DFT results

Q: What does r2SCAN meta-GGA give for CaIrAl in Pnma?
A: The magnetic moment is 0.00 μB/atom.

Q: What does r2SCAN meta-GGA give for Ca2 Fe2 N3 in C2/m, monoclinic?
A: The magnetic moment is 0.00 μB/atom.

Q: What does r²SCAN+rVV10 give for Ge1 Sc1 Se3 in R-3, rhombohedral?
A: The magnetic moment is 0.00 μB/atom.

Task: estimate the r2SCAN meta-GGA result for W2FeB2 in P4/mbm.
Answer: magnetic moment 0.00 μB/atom

Q: What does r2SCAN meta-GGA give for half-Heusler ZrIrAs?
A: The magnetic moment is 0.00 μB/atom.

Task: estimate the HSE06 hybrid DFT result for Na2ZnGeO4 in Pmn21.
Answer: magnetic moment 0.00 μB/atom

Task: estimate the r2SCAN meta-GGA result for La4 N1 O3 in Pm-3m, cubic.
Answer: magnetic moment 0.00 μB/atom

Task: estimate the r2SCAN meta-GGA result for cadmium diarsenide in I4<sub>1</sub>22, tetragonal.
Answer: magnetic moment 0.00 μB/atom

Q: What does r²SCAN+U give for Ba1 Cu1 K1 O3 in Pbca, orthorhombic?
A: The magnetic moment is 0.00 μB/atom.

Q: What does r²SCAN+rVV10 give for HgAs in P-3m1?
A: The magnetic moment is 0.00 μB/atom.

Task: estimate the r2SCAN meta-GGA result for S2 Se1 Zn3 in Imm2, orthorhombic.
Answer: magnetic moment 0.00 μB/atom

Q: What does r2SCAN meta-GGA give for Fe5 O8 Ti1 in R-3m, rhombohedral?
A: The magnetic moment is 0.17 μB/atom.